Calculated properties

(02-21) Ni2Al3 surface in P-3m1, #164, outer planes as cut: Ni/Ni/Al/Al2 at depths of 0.0/0.1/0.8/0.9 Å, axes: 4.0 × 4.0 × 4.9 Å | RPBE//rev-vdW-DF2 (remark: not checked against measurements) | vacuum work function 4.24 eV
outward hopping of atomic B at the Rh(111) facet, 1.8 B/nm², subsurface (≤ 2.15 Å deep) → surface, most stable site of each | r2SCAN+rVV10 + harmonic transition-state theory on rescaled rev-vdW-DF2 geometries and vibrations (remark: not checked against measurements; the slab may have a lower magnetic state) | rate constant at 200 °C expressed as log₁₀(k/s⁻¹) -3.1 | rate constant at 300 °C expressed as log₁₀(k/s⁻¹) -0.2 | rate constant at 400 °C expressed as log₁₀(k/s⁻¹) 1.8
O vacancy in the interface region of SiO2 on Si(001), model 2, d = 3.9 Å into a-SiO2 from interface 1, 2 Si nearest neighbors, EF − EV(Si) = 0, O2-molecule chemical potential | r2SCAN (remark: one site in one model; not checked against measurements) | defect formation energy E_f for q = 0 5.50 eV
the reaction CH3N(C)CHCH2N(CH2)CH2* → CH3N(C)CHCH2* + CH2NCH2* on Al/Co-terminated CoAl(110) | optB88-vdW//rev-vdW-DF2 (remark: the same calculation in rev-vdW-DF2 missed its lab check) | activation energy (Ea) relative to the adsorbed reactant state 0.85 eV
HfBe2 in P6/mmm, #191, geometry optimized at the r²SCAN level | HSE06 + Boltzmann transport with a constant mean free path (remark: the same calculation in r2SCAN missed its lab check; the lattice has imaginary phonons at 295 K in one or more functionals) | apparent carrier conc. n_Hall at 295 K (from magnitude of avg. RH) 3.73 ×10²² cm⁻³ | Hall mobility μH at 295 K per nanometer of mean free path 1.84 cm2/V·s
IrF6(s), Pnma molecular crystal, 4 f.u. per primitive cell | rev-vdW-DF2 (remark: this method missed its lab check on differences between like compounds) | ZPE correction to the sublimation energy -2.0 kJ/mol
dissociation of adsorbed CH2CC into adsorbed CHCC and H on the Co/Si-terminated CoSi(100) surface | harmonic transition-state theory on rev-vdW-DF2 (remark: this method missed its lab check on barriers) | log10 of the forward rate constant in s⁻¹ at 200 °C 5.1 | log10 of the forward rate constant in s⁻¹ at 300 °C 6.4 | log10 of the forward rate constant in s⁻¹ at 400 °C 7.3 | log10 of the reverse rate coefficient in s⁻¹ per surface site at 300 °C, for unit coverages of the reacting species 7.6
the gas-phase ion-pair formation e⁻ + ZrF2(OH)2 → ZrF2(OH)⁺ + OH⁻ + e⁻ | CCSD(T)//ωB97X-D3(BJ) (remark: not checked against measurements) | Eth (thermochemical, 0 K) 11.12 eV
beta-Si3N4, Se_N center, most stable geometry for each charge state | HSE06 (remark: not checked against measurements) | relaxation volume (charge state -3, electron reservoir at the VBM) 3.8 Å³ | charge-state -3 relaxation volume, Fermi level pinned to the conduction band edge -2.9 Å³ | linear strain dependence of the formation energy under in-plane biaxial tension on (001), defect charge -3, Fermi level pinned at the valence band edge 147 meV/% | strain derivative of the defect formation energy for uniaxial stress along [100] (tensile strain positive), charge state -3, EF at the VBM, minimum over defect orientations -1 meV/% | max ∂E_form/∂ε for [100] uniaxial stress, tension positive, maximum taken over orientations, charge state q = -3, εF = VBM 82 meV/%
(223) TiN surface in Fm-3m, #225, unreconstructed, vicinal to N-terminated (111), most stable step-edge termination (PBEsol, mid-range chemical potentials), lowest-coordinated atom 3-fold N, deficit of 0.33 N atoms per period relative to bulk plus terraces | PBEsol (remark: not checked against measurements) | specific surface energy (chemical potentials midway between the pure elements' limits) 3.37 J/m²
adsorbed C2 on the Ni-terminated (100) surface of δ-Ni2Si (axis convention b < a < c) | optB88-vdW//rev-vdW-DF2 (remark: the same calculation in rev-vdW-DF2 missed its lab check) | E_f (vs. CH4(g), H2(g)) 3.93 eV
4H-SiC(000-1) surface covered with H atoms, neutral O atom on C's site, lateral cell size 0.98 nm² | r2SCAN+rVV10 (remark: this method missed its lab check; includes a rearrangement of the surface; other bonds change too) | segregation energy from the fifth atomic layer to the top atomic layer (negative if favourable) -1.95 eV
gaseous Ir(C2H4)⁻, singlet, anion of: (ethylene)iridium | PBE0-D3(BJ)//ωB97X-D3(BJ) (remark: a ground state's spin is unsure) | singlet–triplet electronic energy gap (ET − ES) 0.21 eV
F-covered Ru(0001) (4.0 F atoms per nm² on the terrace), etch step *RuO2F + *F → RuO2F2(g) (the Ru is an adatom, and takes F from the terrace), A = 1.01 nm² per surface cell | r2SCAN+rVV10 (remark: not checked against measurements; the path was followed in a higher electronic state) | ΔE_rxn (to adsorbed products) 0.47 eV | product desorption energy 5.06 eV
InGaZnO4 in the amorphous state, 12 O atoms (those within 4 Å of the defect) at an O vacancy holding one H (charge +1; as H on metal; the missing O was bonded to 1 Ga and 2 Zn; nearest metals Ga at 1.7 Å, Zn at 2.2 Å, Zn at 2.3 Å, Ga at 3.2 Å and Ga at 3.4 Å) | r2SCAN (remark: not checked against measurements; a learned potential made the glass; without the cell's charged background, about 0.2 eV higher per unit of positive charge) | initial-state contribution to the mean oxygen 1s binding-energy shift from the same atoms in the absence of the defect 0.17 eV
diamond-cubic Ge in Fd-3m, N on Ge's site next to Si on Ge's site, net spin 1 μB at charge 0 and 0 μB at charge -1 | HSE06 (remark: the carrier changes its orbital on the way; from an extrapolated curve; such barriers missed their lab check, and real ones can be far lower) | classical barrier for electron capture at charge state 0 (configuration-coordinate diagram) 0.05 eV | classical hole trapping barrier from configuration-coordinate potential energy curves, defect charge -1 before capture 0.00 eV